compound  space group  system  theory  result
MAX-phase Zr2InN  -  +6.75% shear, axes [0001] and [1-100]  PET-OMat-S (machine-learned potential)  E(ε) − E(0) 17.68 meV per atom; tangential stress 4.618 GPa
C6Cl4S4  P21/c  -  rVV10  formation energy per atom 0.08 eV atom⁻¹